Simulation summary

formula; system; theory; Si–N(leaving group) Wiberg bond index; net atomic charge of the silicon centre from intrinsic atomic orbitals [e]; IAO partial charge of the leaving nitrogen atom [e]
fourth TS on the aqueous pathway for H2PO4⁻-induced Si–N bond cleavage in the Si(NH2)2F–N(SiH3)2 cluster representing silicon nitride; "3 further explicit waters, etchant at 1 mol/L, associative path; at this point: H transfer"; ωB97M-V/SMD//B3LYP-D4; 0.49; 1.78; -1.20